First-principles data

SH⁻ formation from gaseous Sn(SH)2 by electron-induced ion-pair dissociation, leaving Sn(SH)⁺ | PBE0-D3(BJ)//ωB97X-D3(BJ) (remark: not checked against measurements) | thermochemical threshold Eth(0 K) 7.96 eV
gas-phase dissociative ionization e⁻ + Ti(MeCp)Br3 → Ti(MeCp)Br2⁺ + Br + 2 e⁻ | r²SCAN-D4//ωB97X-D3(BJ) (remark: not checked against measurements) | thermochemical threshold Eth(0 K) 10.54 eV
the gas-phase dissociative ionization e⁻ + Ru(CO)3(NMe3) → Ru(CO)2(NMe3)⁺ (rearranged) + CO + 2 e⁻ | PBE0-D3(BJ)//ωB97X-D3(BJ) (remark: not checked against measurements) | thermochemical threshold Eth(0 K) 8.01 eV
F⁺ fragment ion production via e⁻ + IrHF2 → IrHF + F⁺ + 2e⁻ in the gas phase | CCSD(T)//ωB97X-D3(BJ) (remark: not checked against measurements; a ground state's spin is unsure) | thermochemical threshold Eth(0 K) 22.09 eV